Calculated properties

[RPBE//rev-vdW-DF2] Hf(NH2)Cp2Cl2 adsorbed on Hf/N-terminated HfN(100) (remark: the same calculation in rev-vdW-DF2 missed its lab check; an adsorbate's ring lies on the surface, and has nearly left its metal): formation energy referenced to solid Hf and gas-phase CH4, HCl, NH3 and H2 = 7.37 eV
[LDA] polar orthorhombic (Pca21) Hf0.25Zr0.75O2 with Ga on 6.25% of the cation sites and compensating vacancies on 1.56% of the O sites, stress-free, one quasi-random Zr23Hf7Ga2O63 cell, uniform polarization reversal with oxygen crossing the cation planes, through Pbcm (remark: not checked against measurements): energy barrier to polarisation reversal, ΔEb = 127.9 meV per formula unit, energy difference between the reversed and initial states at fixed dopant positions = 7.8 meV per formula unit, half the switched polarization along c = 71.2 μC/cm²
[ωB97M-V//ωB97X-D3(BJ)] the gas-phase protolysis Sn(N(CH3)2)4 + CH3OH → Sn(N(CH3)2)3(CH3O) + HN(CH3)2: enthalpy of reaction at 298 K = -25.7 kJ mol⁻¹, Gibbs free energy of reaction at 100 °C and 1 bar = -37.3 kJ mol⁻¹, Gibbs free energy of reaction at 200 °C and 1 bar = -40.2 kJ mol⁻¹, Gibbs free energy of reaction at 300 °C and 1 bar = -43.0 kJ mol⁻¹, Gibbs free energy of reaction at 400 °C and 1 bar = -45.7 kJ mol⁻¹
[HSE06] monoclinic hafnia (space group No. 14), Os at the Hf position, charge -1, spin 1/2, about C1 symmetry, nucleus: O with 3 Hf at 2.12 to 2.26 Å and 1 Os at 2.18 Å, 2.18 Å from the atom with the most spin: ¹⁷O principal hyperfine coupling constant (smallest in magnitude) = -5.15 MHz, ¹⁷O HFC principal value Aii (second largest in magnitude) = -6.11 MHz, ¹⁷O HFC principal value Aii (greatest in magnitude) = -16.4 MHz, core spin-polarisation contribution to A_iso(¹⁷O) = 1.64 MHz
[r²SCAN ΔSCF on r²SCAN+rVV10 geometries] hydroxyl-terminated beta-Ga2O3 (010) surface carrying 5.8 OH/nm² at terminal sites and 5.8 OH/nm² at bridging sites, surface O atom (bonded to 2 Ga, and to Ga of the adsorbate; 2.1 Å below the adsorbate-free surface's top heavy atom) beside the adsorbed product of the step O-GaMe2* → O-Ga(CH2)* + CH4 (earlier: GaMe3 binds at O-H and loses Me as CH4), surface coverage 0.73 nm⁻² (remark: its lab check passed, but had no case like this; the product may have lower forms): EB(O 1s) (adsorbate-free surface E_vac = 0, calibrated to one experimental line) = 535.86 eV, ΔEB(O 1s) relative to the substrate line = 0.12 eV, initial-state contribution to the O 1s core-level shift relative to the substrate peak = -0.17 eV, relaxation contribution to the O 1s chemical shift with respect to the substrate peak = 0.29 eV
[PBEsol on HSE06 geometries] tetragonal rutile tin dioxide, vanadium at the Sn position, charge 0, spin 1/2, about D2h symmetry: net unpaired spin on all oxygen atoms combined = 0.04 electrons, net unpaired spin on all tin atoms combined = 0.12 electrons, net unpaired spin on all vanadium atoms combined = 0.84 electrons
[r²SCAN on r²SCAN+rVV10 geometries] pristine copper (100) substrate, C atom (in C6H16NSi; bonded to 3 H and C; one of 4 alike) of reacted SiH3(NiPr2) (split into C6H16NSi (on Cu) and H (on Cu)), surface coverage 0.99 nm⁻² (remark: other products may be lower): Bader atomic charge q(C) in the electronic ground state = 0.01 e, spread of the C 1s initial-state shifts across like atoms (highest minus lowest) = 0.12 eV
[CCSD(T)//ωB97X-D3(BJ)] appearance of Cl⁺ from gaseous SnCl3(O2CH) under electron impact (co-products: SnCl2(O2CH) + 2 e⁻) (remark: not checked against measurements): thermochemical threshold Eth(0 K) = 16.45 eV
[PBEsol + harmonic transition-state theory on rescaled r²SCAN geometries and vibrations] TiSi2 (titanium disilicide) (space group No. 63), interstitial B (B_i) diffusion, via kick-out of Si by B, along [010], the slowest diffusion direction (remark: not checked against measurements; one hop wasn't confirmed by a DFT saddle, so a barrier may be higher; most of the impurity would be trapped at vacancies, so a measured diffusivity would be lower; reaching this path from the most stable site may cost more): base-10 logarithm of the diffusivity D (m²/s) at 100 °C = -27.9, base-10 logarithm of the diffusivity D (m²/s) at 400 °C = -17.6, base-10 logarithm of the diffusivity D (m²/s) at 800 °C = -12.9, apparent activation energy of the diffusion coefficient at 400 °C = 1.69 eV, log10 of the diffusion pre-exponential factor D0 (m²/s) at 400 °C = -5.0
[HSE06 on r²SCAN geometries] amorphous ternary oxide containing indium and gallium in a mole ratio of 1 to 2, In atom (neighbours O at 2.09, 2.10, 2.13, 2.30 and 2.38 Å; H at 1.81 Å; nearest metal Ga at 3.00 Å; 1.81 Å from the defect) at interstitial H (charge -1; as H on metal; nearest metals In at 1.8 Å, Ga at 1.9 Å, Ga at 2.6 Å, In at 2.7 Å and Ga at 3.2 Å) (remark: such values missed their lab check, which had only other elements; a learned potential made the glass; usually not the lowest form at this charge): QCC C_Q for In-115 = -296 MHz, asymmetry parameter η of the electric field gradient tensor = 0.34
[RPBE//r²SCAN+rVV10] clean strained-Si (001) surface (2×1, +3.0% in-plane strain), neutral Sb atom on Si's site, surface supercell of 2.51 nm² (remark: r2SCAN+rVV10 missed its lab check; a bare dimer is flat rather than buckled in some state; on this stretched face a flat dimer may be lower; the reference has a trapped carrier, so it depends on that one's depth): segregation energy from layer 9 to layer 2, negative if favorable = -0.47 eV, layer-9-to-layer-3 segregation energy, inter-row position, negative values favour segregation = -0.37 eV, E_seg, 9th → 4th layer, between dimer rows (negative if favorable) = -0.29 eV, segregation energy from layer 9 to layer 4 (beneath a dimer row), negative if favorable = -0.25 eV, segregation energy from the ninth to the sixth atomic layer, negative if favourable = -0.13 eV
[HSE06] single Ni atom adsorbed on free-standing puckered SnSe monolayer (remark: the same atoms are lower as another defect; a hybrid suits the metal reservoir poorly; not checked against measurements): formation energy of the neutral defect relative to bulk fcc Ni = 1.04 eV